Zn3Ge2Te6 (0001) [#156] was studied in r2SCAN+rVV10, where its surface energy σ equals 0.22 J m-2.